DFT results

dinickel germanide (P6_3/mmc) was studied in PET-OMat-S (machine-learned potential), where its volume equals 12 Å³ per atom.

Within AM05, Hf2TiMoN2 (Amm2) is found to have a volume of 14 Å³ per atom.

Within r²SCAN, TaCu4Al3 intermetallic (P4/mmm) (remark: doubtful) is found to have a volume of 13 Å³ per atom.

Within GGA-PBEsol, Zr8Cu4Zn3Hg (Immm) is found to have a volume of 18 Å³ per atom.

Cd4Te3Se (P-43m) (biaxially strained by +1.6% in the (001) plane) was studied in PET-MAD-S 1.6 (machine-learned potential), where its volume equals 34 Å³ per atom.

ReNiSn (P-43m) was studied in r²SCAN, where its volume equals 17 Å³ per atom.

BAl6P6Sb (R3m) was studied in PET-OMAD-S (machine-learned potential), where its volume equals 20 Å³ per atom.

Sc2S3 (R-3m) was studied in PET-MAD-S 1.6+D3(BJ) (machine-learned potential), where its volume equals 22 Å³ per atom.